DFT results

* KO<sub>6</sub>W<sub>2</sub> (Fd-3m): r²SCAN mass density 6.14 g/cc, signed distance to the hull of all other phases (positive above) 89 meV atom⁻¹, atomization energy per atom 6.05 eV per atom, DOS at the Fermi level 0.52 per eV per atom